Calculations on NaPrGeTeS2 [P3m1] with HSE06 (remark: 4f levels left out) yield a theoretical E<sub>g</sub> of 1.74 eV.